Task: estimate the HSE06 ΔSCF on r²SCAN geometries result for an O atom (neighbours Ga at 1.87 Å (which has 4 O), Ga at 1.91 Å (3 O), In at 2.12 Å (5 O); 3.0 Å from the defect) at an O vacancy (charge 0; the missing O was bonded to 1 In, 1 Ga and 1 Zn; nearest metals Ga at 1.5 Å, Zn at 1.7 Å, In at 2.1 Å, Ga at 2.8 Å and Ga at 3.3 Å) in amorphous InGaZnO4 of low density (5.53 g/cm³) (remark: not checked against measurements; a learned potential made the glass).
Answer: O 1s core-level shift (CLS) from the mean O binding energy in the pristine film 0.57 eV